First-principles data

crystal & case & theory & remark & ¹⁷O quadrupolar coupling constant C_Q [MHz] & EFG asymmetry parameter η \\
\hline
In-Ga-O in the amorphous phase (In:Ga at. ratio 1:5) & O atom (bonded to 1 In and 2 Ga; 2.78 Å from the defect) at an O vacancy (charge +2; the missing O was bonded to 3 Ga; nearest metals Ga at 1.4 Å, Ga at 2.2 Å, Ga at 2.4 Å, Ga at 3.4 Å and Ga at 3.5 Å) & DFT (r2SCAN) & such values missed their lab check; a learned potential made the glass; the structure isn't a minimum in HSE06; includes a lasting rearrangement of the glass & -5.35 & 0.84 \\